Q: What does DFT-PBEsol give for the band of the Hf-S stretch of SH bonded to Hf (mixed with the torsion of SH bonded to Hf; one mode per cell) at the reacting site after the step O-HfBr3* + H2S → O-HfBr2(SH)* + HBr (earlier: HfBr4 binds at O-H and loses Br as HBr) on OH-terminated α-cristobalite SiO2(101) with 4.9 single Si-OH groups per nm² (1.6 nm² surface cell) (remark: not checked against measurements; the product may have lower forms; less sure, as it couples to atoms that were held; rough, from few k-points)?
A: The in-plane IR intensity per cell (x + y) is 37 km/mol.